Computed values

PBEsol ΔSCF on HSE06 geometries predicts that a Hf atom (bonded to 5 O at 1.93 to 2.77 Å and 1 Si at 2.79 Å; 1.6 Å from the defect's centre; 1.7 Å into the amorphous HfSiO4 from the interface) at an O vacancy (charge 0; 0.4 Å into the amorphous HfSiO4 from the interface) in a stack of Si(001)–HfSiO4 interface (remark: atoms' shifts narrowly missed their lab check; one small model of the interface; the frozen core made Hf's shifts 21% too large in test molecules) has a core-level Hf 4f binding-energy shift (relative to the same atom without the defect) of -0.52 eV, an initial-state part of the Hf 4f shift (relative to the same atom without the defect) of -0.09 eV and a final-state (screening) part of the Hf 4f shift (relative to the same atom without the defect) of -0.43 eV.
r2SCAN ΔSCF gives a Hf atom (bonded to 6 O at 1.95 to 2.50 Å and 1 N at 2.31 Å; bonded to the added O; 2.4 Å into the amorphous HfO2 from the electrode's outer plane) at interstitial O (1.9 Å into the amorphous HfO2 from the electrode's outer plane) in a stack of amorphous HfO2 capacitor with TiN(001) electrodes (remark: atoms' shifts narrowly missed their lab check; one small model of the interface; the stack has a lower, rebuilt form; includes a wider rearrangement of the stack; atoms move off their sites; without the defect, a final state screened by an electron from the metal, up to 1 eV under the poorly screened one; a final state screened by an electron from the metal, up to 1 eV under the poorly screened one; the frozen core made Hf's shifts 21% too large in test molecules) a core-level Hf 4f binding-energy shift (relative to the same atom without the defect) of 0.85 eV.